Simulation summary

crystal & space group & method & result \\
\hline
V₅MoRu₄ & P4/mmm & r2SCAN & occupation n_3d per V atom 3.8; band center ε_3d − EF of occupied V states -2.60 eV; occupation n_4d per Mo atom 5.4; band center ε_4d − EF of occupied Mo states -2.68 eV; occupation n_4d per Ru atom 7.3; band center ε_4d − EF of occupied Ru states -3.51 eV \\
CeNi₂Al₃ & P6/mmm & r2SCAN & ρλ product along the least favorable axis 17.0 ×10⁻¹⁶ Ω m² \\
CoNi₄Pt & Imma & r2SCAN & Co magnetic moment 2.06 μ_B; Pt magnetic moment 0.30 μ_B \\
Ba2Pd6AlP & R-3m & r2SCAN & occupation n_5p per Ba atom 6.0; band center ε_5p − EF of occupied Ba states -13.38 eV; occupation n_4d per Pd atom 9.5; band center ε_4d − EF of occupied Pd states -2.59 eV; occupation n_3p per Al atom 2.2; band center ε_3p − EF of occupied Al states -2.39 eV \\
C₈H₂₀I₄N₂Pb & P2₁/c & r²SCAN+rVV10 & average QTAIM atomic volume of N 12.3 Å³; average QTAIM atomic volume of H 6.4 Å³; average QTAIM atomic volume of Pb 26.3 Å³; average QTAIM atomic volume of C 7.9 Å³; average QTAIM atomic volume of I 52.5 Å³ \\
Sr2NiTeO6 & P21/c & r²SCAN+U & average Sr Bader charge 1.64 e; average Ni Bader charge 1.40 e; average Te Bader charge 3.42 e; average O Bader charge -1.35 e \\
Cs2V2O(PO4)2 & P-1 & r²SCAN+U & V/N 17.5 Å³ per atom \\
Zn₃PCl₃ & Pm & HSE06 & calculated minimum direct band gap 2.74 eV; calculated electronic band gap Eg with SOC included 2.74 eV \\
Y6BiS4 & Cmcm & r2SCAN & optical absorption per unit volume of a small spherical particle in water between 400 and 700 nm 33 μm²/μm³; optical absorption per unit volume of a small spherical particle in water between 700 and 1350 nm 7.2 μm²/μm³ \\
Ca₈P₅ & Amm2 & r²SCAN+rVV10 & volumetric mass density 2.40 g/cc \\
Sr₃Au₂Ge₄ & C2/m & r2SCAN & interband contribution to ε2 at 3 eV 11; interband contribution to ε2 at 5 eV 5.7 \\
FeGe₃ & P1̄ & r2SCAN & EFG tensor eigenvalue Vzz for Fe 2.47 ×10²¹ V/m²; iron electric field gradient (EFG) asymmetry parameter 0.57 \\